Q: What does RPBE//rev-vdW-DF2 give for the reaction SiF2N(CH3)2* → SiFN(CH3)2* + F* on Si-terminated C49-TiSi2(021) (axes a < c < b) (remark: not checked against measurements)?
A: The reaction energy relative to isolated adsorbed species, without coadsorbate interactions is -0.03 eV.

Task: estimate the rev-vdW-DF2//r2SCAN+rVV10 result for the reaction RuCpEt(CO)2 → Ru(C5H5)(CO)2* + Et* (RuCpEt(CO)2 = dicarbonyl(cyclopentadienyl)(ethyl)ruthenium) on bare Mo(110) (1.12 nm² cell) (remark: not checked against measurements).
Answer: reaction energy to the adsorbed products relative to the separated reactants (annealed surface) -5.01 eV

Q: What does rev-vdW-DF2 give for CCCH2CH(O)O* → CCCHCH(O)O* + H* on W(110) (remark: not checked against measurements)?
A: The reaction energy relative to isolated adsorbed species, without coadsorbate interactions is 0.14 eV.

Q: What does rev-vdW-DF2 give for the reaction Rh(EtCp)(CO)2* + O* → Rh(cyclo[C(CHCH3)CHCHCHCH])(CO)2* + OH* on Rh(111) (remark: this method puts whole depositions too far uphill; a ligand is bound by another atom than usual)?
A: The reaction energy relative to isolated adsorbed species, without coadsorbate interactions is -0.52 eV.